Computed values

1. Mn₂O₄H (space group #12): r2SCAN+U V/N 9.0 Å³ per atom